DFT results

a-SiO2 slab with 4.1 surface OH per nm², reaction O-[C3H9Si]* + Hf(MeCp)2Me(OMe) → O-Hf(MeCp)2(OMe)* + [C3H9Si]Me (Hf(MeCp)2Me(OMe) = methoxo(methyl)bis(methylcyclopentadienyl)hafnium) at a full inhibitor layer of (dimethylamino)trimethylsilane (bound by SiMe3(NMe2) + H* → SiC3H9* + C2H7N; 2.8 per nm²), 1.45 nm² supercell
functional: r2SCAN+rVV10
remark: not checked against measurements; from a constrained structure, not a true saddle; one patch of a glass that a learned potential made; the slab has a lower form
ETS relative to the separated reactants: 3.06 eV
activation barrier from the adsorbed state: 3.76 eV

β-Si3N4(0001) with NH2 and NH coverages of 6.0 and 6.0 nm⁻², etch step (*N)2SiF2 + HF(g) + MeOH(g) → (*N)SiF3 + *NH + CH3OH(g) (HF breaking the Si-N back bond, with MeOH as the proton's relay; once the site has reacted with 1 HF; the site also has a dative bond to *NH2), 1.50 nm² surface cell
functional: RPBE//r2SCAN+rVV10
remark: r2SCAN+rVV10 missed its lab check on barriers; a lower path may exist
TS energy relative to isolated reactants: 1.06 eV
energy barrier for the back reaction from the adsorbed product complex: 0.77 eV

a-HfO2 slab with 6.7 surface OH per nm², reaction O-H* + HfI4 → O-HfI3* + HI at a full inhibitor layer of butanethiol (bound by BuSH + OH* → C4H9S* + H2O; 3.3 per nm²), less one molecule per cell,, 1.19 nm² supercell
functional: optB88-vdW//r2SCAN+rVV10
remark: not checked against measurements; an unconfirmed saddle; one patch of a glass that a learned potential made
ETS relative to the separated reactants: -0.94 eV
activation barrier from the adsorbed state: 0.65 eV
change in transition-state energy on inhibition, inhibited minus uninhibited, most favourable site on each surface: 1.04 eV

W(110) (clean surface), reaction AlMe2(OiPr) → AlC4H10O* + CH3* (AlMe2(OiPr) = isopropoxodimethylaluminium) at a full inhibitor layer of butanethiol (bound by BuSH → C4H9* + S* + ½ H2; 2.7 per nm²), 1.48 nm² supercell
functional: rev-vdW-DF2//r2SCAN+rVV10
remark: not checked against measurements; the inhibitors move aside, over an unknown barrier; the top may be a constrained point on the way into the layer
ETS relative to the separated reactants: 0.09 eV
change in transition-state energy on inhibition, inhibited minus uninhibited, most favourable site on each surface: 2.65 eV

bare Cu(111), reaction Hf(NMe2)4 → C8H23HfN4* + H* (by C-H scission; Hf(NMe2)4 = tetrakis(dimethylamido)hafnium) at a full inhibitor layer of 1-octanethiol (bound by OctSH → C8H17S* + ½ H2; 6.1 per nm²), 1.48 nm² cell
functional: r2SCAN+rVV10
remark: not checked against measurements; a structure isn't fully relaxed; a surface atom is drawn up, over an unknown barrier; from a constrained structure, not a true saddle; its electronic state is in doubt
ETS relative to the separated reactants: 4.35 eV
activation barrier from the adsorbed state: 4.84 eV

hydroxylated m-ZrO2(-111) slab carrying 4.5 bridging OH per nm², reaction [C6H5N]H* + HfCl4 → [C6H5N]HfCl3* + HCl at a full inhibitor layer of aniline (bound by aniline + OH* → C6H6N* + H2O; 2.3 per nm²), less one molecule per cell,, 1.33 nm² supercell
functional: r2SCAN+rVV10
remark: not checked against measurements; a higher saddle may lie on the way; from a constrained structure, not a true saddle
ETS relative to the separated reactants: -1.35 eV
activation barrier from the adsorbed state: 1.56 eV

amorphous InGaZnO4 with 6.9 OH per nm², reaction O-H* + HfCl4 → O-HfCl3* + HCl at a full inhibitor layer of butanethiol (bound by BuSH + OH* → C4H9S* + H2O; 5.2 per nm²), 1.16 nm² cell
functional: optB88-vdW//r2SCAN+rVV10
remark: not checked against measurements; a higher saddle may lie on the way; from a constrained structure, not a true saddle; one patch of a glass that a learned potential made; the slab has a lower form; the true top may be higher
ETS relative to the separated reactants: 0.57 eV
activation barrier from the adsorbed state: 1.08 eV
change in transition-state energy on inhibition, inhibited minus uninhibited, most favourable site on each surface: 2.23 eV

bare Ru(0001), reaction Ru(EtCp)2 → C14H17Ru* + H* (by C-H scission; Ru(EtCp)2 = bis(ethylcyclopentadienyl)ruthenium) at a full inhibitor layer of ethanethiol (bound by EtSH → C2H5S* + ½ H2; 6.3 per nm²), 1.57 nm² cell
functional: r2SCAN+rVV10
remark: not checked against measurements; a higher saddle may lie on the way; an unconfirmed saddle
ETS relative to the separated reactants: 2.25 eV
activation barrier from the adsorbed state: 2.96 eV
change in transition-state energy on inhibition, inhibited minus uninhibited, most favourable site on each surface: 4.54 eV

Al2O3 glass, reaction Al-O + H2S → Al-SH + H-O of one molecule with one Al-O bond, minimum from a search over such bonds
functional: r2SCAN+rVV10
remark: barely checked against measurements; a learned potential made the glass; probably about 0.2 eV too low, to judge by coupled cluster on molecules; the search is unsure in glasses with a metal; the molecule may have easier ways to react; the attacked bond doesn't fully break; a higher saddle may lie on the way
energy of the transition state with respect to the separated reactants (free molecule and glass): 0.79 eV

AlN glass, reaction Al-N + H2 → Al-H + H-N of one molecule with one Al-N bond, at one representative 1.9 Å Al–N bond, attacked Al coordinated by 4 N, leaving N by 4 Al at 112°, 116° and 121° to that bond
functional: PBE0-D3(BJ) on r2SCAN+rVV10 geometries
remark: barely checked against measurements; a learned potential made the glass; probably about 0.2 eV too low, to judge by coupled cluster on molecules; the search is unsure in glasses with a metal; the attacked bond doesn't fully break
energy of the transition state with respect to the separated reactants (free molecule and glass): 2.19 eV
activation energy Ea from the lowest-energy pre-reaction state at the bond: 1.21 eV

clean TiN (100) facet, reaction MoCl5 → MoCl4* + Cl* at a full inhibitor layer of hexanethiol (bound by HexSH → C6H13S* + ½ H2; 5.6 per nm²), 1.78 nm² supercell
functional: r2SCAN+rVV10
remark: not checked against measurements; from a constrained structure, not a true saddle; the inhibitors move aside, over an unknown barrier; the top may be a constrained point on the way into the layer
ETS relative to the separated reactants: 2.00 eV
change in transition-state energy on inhibition, inhibited minus uninhibited, most favourable site on each surface: 7.63 eV

a-Si2N2O (NH2: 1.7 nm⁻², OH: 3.4 nm⁻², NH: 3.4 nm⁻²), reaction O-H* + Ru(tmm)(CO)3 → O-Ru(CO)3(tmm·H)* (Ru(tmm)(CO)3 = tricarbonyl(trimethylenemethane)ruthenium) at a full inhibitor layer of (dimethylamino)trimethylsilane (bound by SiMe3(NMe2) + H* → SiC3H9* + C2H7N; 2.5 per nm²), 1.18 nm² supercell
functional: r2SCAN+rVV10
remark: not checked against measurements; from a constrained structure, not a true saddle; its edge-sharing tetrahedra may be unusually reactive; one patch of a glass that a learned potential made; the slab has a lower form
ETS relative to the separated reactants: 3.25 eV
activation barrier from the adsorbed state: 3.73 eV
change in transition-state energy on inhibition, inhibited minus uninhibited, most favourable site on each surface: 2.95 eV